Q: What does r²SCAN+rVV10 give for a surface Mo atom (bonded to 10 Mo, and to C of the adsorbate; level with the adsorbate-free surface's top heavy atom) beside the adsorbed product of the step Me* → CH2* + H* (earlier: Me is adsorbed alone) on clean (110) surface of molybdenum (adsorbate coverage of 0.89 per nm²) (remark: the product may have lower forms)?
A: The minimum Mo–Mo bond length is 2.67 Å, the maximum bond distance r_max(Mo–Mo) is 3.19 Å and the r(Mo_surf–C_ads) is 2.17 Å.